* InBa4O in Cmcm, orthorhombic, (041) face: r2SCAN+rVV10 surface energy 0.46 J m⁻²
* ZnMgAs2 in Pca2_1, orthorhombic: r2SCAN+rVV10 E_hull (compound itself excluded from the hull) 77 meV/atom